Computed values

Pd5Pt5Al2 (C2/m, no. 12)
functional: DFT-r2SCAN
reflectance (λ = 450 nm): 60 %
reflectance (λ = 550 nm): 64 %
reflectance (λ = 633 nm): 69 %
reflectance (λ = 650 nm): 69 %

Zr2InSb3 (P-4m2)
functional: DFT-r2SCAN
reflectance (λ = 450 nm): 50 %
reflectance (λ = 550 nm): 46 %
reflectance (λ = 633 nm): 43 %
reflectance (λ = 650 nm): 44 %